Calculated properties

## HfZrSiGe (#25)
DFT-PBE results
DOS within ~0.2 eV of E_F: 0.416 states/eV per atom

## Cu2SSe (#156)
DFT-PBEsol results
a-axis length: 3.800 angstrom
unit-cell parameter c: 16.91 angstrom
mass density: 5.610 g/cm3
⟨d_NN⟩: 2.286 angstrom
shortest center-to-vertex distance in the Cu coordination polyhedron: 2.264 angstrom
largest Cu–ligand distance in the first coordination shell: 2.771 angstrom